Computed values

* BiIr2NbS8 (Pmn21, No. 31), under biaxial strain of -1% in the (001) plane: r²SCAN+D3(BJ) a-axis length 3.535 Å, lattice constant b 11.93 Å, lattice constant c 11.58 Å, density 6.415 g/cc, average distance from each atom to its closest neighbor 2.411 Å, d_min(S–first shell) 2.312 Å
* VW2NbS8 (Pmm2, No. 25), under biaxial strain of -1.5% in the (010) plane: PBE+D3(BJ) a-axis length 3.140 Å, lattice constant b 11.92 Å, lattice constant c 5.448 Å, density 6.252 g/cc, average distance from each atom to its closest neighbor 2.381 Å, d_min(V–first shell) 2.341 Å
* Dy2MnZn2Ge6 (Cmcm, No. 63): GGA-PBE a-axis length 5.793 Å, lattice constant b 24.70 Å, lattice constant c 5.783 Å
* Zn3S2Se (P3m1, No. 156): r²SCAN a-axis length 3.875 Å, lattice constant c 9.500 Å, density 4.559 g/cc, average distance from each atom to its closest neighbor 2.350 Å